Simulation summary

Calculations on oxygen-site chlorine (site 1 of 2) in BC2F2LiO4 (space group Cmcm) (site fraction 1/16) with r2SCAN+D3(BJ) yield a net spin moment of the cell of 1 μB and a largest spin moment on one atom of 0.198 μB. With rev-vdW-DF2, we obtain for a neutral vacant tin site in ordered Sn0.25Si0.25Ge0.5 (space group P-4m2) (32 atoms per supercell) a computed gap between filled and empty levels of 0.000 eV. With rVV10, we obtain for selenium-site bromine (site 2 of 4) in Se12Ta7 (space group C2/m) (site fraction 1/24) a density of states within about 0.4 eV of the Fermi level of 0.516 states/eV per atom. With SG4, we obtain for the (010) face of IrTi4Zr (space group C2/m) (thickness t = 6.7 Å) a density of states within about 0.2 eV of the Fermi level of 1.625 states/eV per atom.